Calculated properties

* Tm2S3 (space group R-3c): DFT-r2SCAN shear modulus of elasticity 33 GPa, tensile modulus 87 GPa
* Hf3Ti4Fe16In (space group #215): DFT-r2SCAN shear modulus of elasticity 88 GPa, tensile modulus 221 GPa
* Mg11Mn7Fe2GaRhGe8O40 (space group #160): r²SCAN+U shear modulus of elasticity 88 GPa, tensile modulus 226 GPa
* Ni4Sb3Te2 (space group P63/mmc): DFT-r2SCAN shear modulus of elasticity 22 GPa, tensile modulus 58 GPa